[r2SCAN] orthorhombic In(SH)S (space group Pmn21): mass density = 4.05 g/cc, E_coh = 3.19 eV/atom
[r2SCAN] cubic Rh3Pb4Sn3 (space group Im-3m): mass density = 10.97 g/cc, decomposition energy (negative if stable) = 129 meV per atom, E_coh = 3.90 eV/atom, N(E_F) = 0.46 per eV per atom
[PBEsol] tetragonal Li3Ru2CuSi2 (space group P-4m2): mass density = 5.83 g/cc, N(E_F) = 0.25 per eV per atom
[r2SCAN] NaSmNiO4 (space group I4mm): mass density = 6.20 g/cc, decomposition energy (negative if stable) = 70 meV per atom, N(E_F) = 0.11 per eV per atom